With HSE06, we obtain for La on Si's site near the interface of Si4O5N2 on Si(001) (1.5 Å into the amorphous Si4O5N2 from interface 2, at a site bonded to 1 N + 3 O) (remark: one site in one model; shallow levels aren't counted) a preferred charge state for a Fermi level at the Si valence-band edge of 0.00 e and a charge state of lowest formation energy at the Si conduction band minimum of -1 e.

With r2SCAN + transition-state theory with a kT/h prefactor, we obtain for an O vacancy near the nitrided SiO₂/4H-SiC interface (polar faces) (2.1 Å into the amorphous SiO2 from interface 1, the Si face, (0001), of 4H-SiC against nitrided SiO2, total charge 0, reaction: Si-Si + H2O → Si-OH + H-Si) (remark: one path at one site in one model; not checked against measurements) a log₁₀ of the forward reaction rate (s⁻¹) including zero-point energy at 125 °C of 4.5, a log₁₀ of the forward reaction rate (s⁻¹) including zero-point energy at 400 °C of 8.1, a log10 of the backward rate constant in s⁻¹, including ZPE correction, at 125 °C of -20.2 and a log10 of the backward rate constant in s⁻¹, including ZPE correction, at 400 °C of -6.5.

With r2SCAN ΔSCF on r2SCAN+rVV10 geometries, we obtain for a C atom (bonded to 4 C) of intact adsorbed tBuCOOH on hydroxylated monoclinic ZrO2(-111), with 4.5 bridging OH per nm² (coverage 0.75 per nm²) (remark: not checked against measurements; at best metastable, as a reacted form is lower) a core-level C 1s binding-energy shift (relative to C bonded to 4 C in gaseous tBuCOOH) of -0.69 eV, an initial-state part of the C 1s shift (relative to C bonded to 4 C in gaseous tBuCOOH) of 0.28 eV and a final-state (screening) part of the C 1s shift (relative to C bonded to 4 C in gaseous tBuCOOH) of -0.97 eV.

Calculations on Ag on Zn's site next to a vacancy of O in wurtzite ZnO [P63mc] (net spin 0 μB at charge +1 and 1 μB at charge 0) with DD-r2SCAN (remark: one charge is never the lowest (negative U)) yield a mass-weighted lattice relaxation ΔQ between the +1 and 0 charge states of 7.19 amu^½ Å and a maximum ionic displacement between the +1 and 0 charge states of 0.43 Å.

With HSE06 ΔSCF on r2SCAN+rVV10 geometries, we obtain for a surface Ga atom (bonded to 3 O, and to Cl of the adsorbate; 0.1 Å below the adsorbate-free surface's top heavy atom; Ga-O 1.76 to 1.87 Å, Ga-adsorbate Cl 2.36 Å) beside reacted SiMe3Cl (split into C3H9Si (on O) and Cl (on Ga)) on clean β-Ga₂O₃(010) surface (0.73 nm⁻² coverage) (remark: its lab check passed, but had no case like this; the surface is metastable, as it has a lower form; its calibration, in a metal, may not carry over; other products may be lower) a Ga 2p3/2 binding energy (referenced to the vacuum level of the adsorbate-free surface, calibrated to one measured line) of 1123.30 eV.

With DD-PBE0 on HSE06 geometries, we obtain for an O vacancy paired with F replacing O in C-type O₃Y₂ (charge 0, spin 1/2, about C1 symmetry, nucleus: Y with 5 O at 2.21 to 2.36 Å, 3.88 Å from the atom with the most spin) a Voronoi spin population of the atom of 0.041 electrons.

With RPBE, we obtain for Si₂Zr [Cmcm, no. 63] (C49 structure, axes c < a < b, in shear on (010) along [001], other stresses relaxed) (remark: the same calculation in r2SCAN missed its lab check) a theoretical strength in shear τ_th (first local maximum of the Cauchy stress) of 13.6 GPa.

Calculations on one impact of a neutral 50 eV Ar atom on ML MoS₂ (projectile launched 75° from the normal, aimed to miss one top-layer sulfur atom by 1.18 Å and another by 0.63 Å, 0 K substrate, taken when the projectile feels the strongest force) with RPBE on r2SCAN geometries (remark: not checked against measurements; one trajectory, not a mean) yield a potential energy relative to the slab at rest and the projectile at infinity of 6.43 eV.

Calculations on an O atom (neighbours Zn at 1.97 Å (which has 4 O), Zn at 1.98 Å (4 O), Zn at 2.00 Å (3 O), In at 2.14 Å (5 O); 3.66 Å from the defect) at an O vacancy (charge 0; the missing O was bonded to 1 In and 3 Zn; nearest metals Zn at 1.6 Å, Zn at 1.7 Å, In at 2.2 Å, Zn at 2.6 Å and Zn at 3.1 Å) in amorphous ternary oxide containing indium and zinc in a mole ratio of 1 to 5 with r2SCAN with half a core hole (remark: such values missed their lab check; a learned potential made the glass) yield an O K-edge absorption onset shift relative to the same atom without the defect of 0.05 eV and an O K-edge NEXAFS centroid shift referenced to the same atom without the defect of 0.35 eV.

With PBE0-D3(BJ)/SMD//B3LYP-D4, we obtain for the aqueous cleavage of the Si-P bond of Si(OH)3-PH2 (a cluster model of phosphorus-doped silicon) by water (3 further explicit waters, in pure water, an alternative to the lowest path found, direct path with no adduct) (remark: this method missed its lab check) a Δ‡G at 25 °C (greatest increase from the reactants or any preceding local minimum) of 93.0 kJ/mol.

With r2SCAN, we obtain for P substituting for Si at the coincidence interface of Si-terminated NiSi2(111) with Si-terminated 3C-SiC(111) (substituting for Si 2.6 Å from the interface plane, one solute atom per 1.13 nm², matched at 9:13 surface cells, rotated by 13.9°, SiC strained by 2.9% and 2.9%) (remark: not checked against measurements; an idealized interface, with no sites tried inside the SiC) an E_seg relative to a substitutional site in bulk NiSi₂ (negative if bound) of 0.12 eV.

With PBEsol ΔSCF on r2SCAN+rVV10 geometries, we obtain for a C atom (bonded to 3 H and C; one of 6 alike) of intact adsorbed Al(iBu)3 on hydroxylated α-Al₂O₃(0001) slab carrying 15.3 bridging OH groups per square nanometer of surface (0.73 nm⁻² coverage) (remark: not checked against measurements) a core-level C 1s binding-energy shift (relative to C bonded to 3 H and C in gaseous Al(iBu)3, a mean over 6 such atoms) of -1.59 eV.

Calculations on a surface Al atom (bonded to 9 Al, and to C of the adsorbate; level with the adsorbate-free surface's top heavy atom) beside the adsorbed product of the step Ni(CO)4 → Ni(CO)3* + CO* on bare Al(111) (coverage 0.91 per nm²) with r2SCAN ΔSCF on r2SCAN+rVV10 geometries (remark: its lab check passed, but had no case like this; the product may have lower forms) yield an Al 2p3/2 core-level binding energy (CLBE, Fermi-level reference, aligned to one measured peak) of 72.88 eV, a XPS chemical shift of Al 2p3/2 from the substrate component of 0.23 eV, an initial-state Al 2p3/2 chemical shift referenced to the substrate signal of 0.12 eV and a final-state contribution to the Al 2p3/2 core-level shift relative to the substrate peak of 0.11 eV.

Calculations on the etch step (*O)2SiF2 + HCl(g) + H2O(g) → (*O)SiClF2 + *OH + H2O(g) (HCl breaking the Si-O back bond, with H2O as the proton's relay; once the site has reacted with 1 HF) on OH-covered amorphous SiO₂ (4.1 nm⁻²) (initial Si site coordination: 2 F at 1.57/1.58 Å + 2 O at 1.59/1.61 Å, A_cell = 1.45 nm²) with r2SCAN+rVV10 (remark: not checked against measurements; a proton is already shared or passed in the adsorbed state; one patch of a glass that a learned potential made; one site of one small amorphous model; the surface is metastable, as it has a lower form) yield a co-adsorption energy of both molecules before reaction (negative if bound) of -1.24 eV.

With PBEsol, we obtain for the band of the bend of OH bonded to two Hf (mixed with the Si-O stretch of O bonded to Hf and Si; the higher in wavenumber of 2 such; one mode per cell) at the reacting site after the step O-H* + SiMe3Cl → O-SiMe3* + HCl on hydroxylated m-HfO₂(1̄11) surface (OH coverage: 2.3 nm⁻² terminal, 2.3 nm⁻² bridging) (slab model with a cell area of 1.3 nm²) (remark: such values missed their lab check in r2SCAN+rVV10; the product may have lower forms) an ω_harm of 1008 1/cm.

Calculations on gallium-doped tetragonal Hf₀.₇₅Zr₀.₂₅O₂ (space group P42/nmc) with Ga on 12.5% of its cation sites and compensating vacancies on 3.12% of its O sites (0 GPa, Hf₂₁Zr₇Ga₄O₆₂ quasirandom supercell, single configuration) with r2SCAN+rVV10 (remark: not checked against measurements; the tetragonal cell is distorted, and is tetragonal only on average) yield a calculated electronic band gap (counting any defect levels) of 4.38 eV.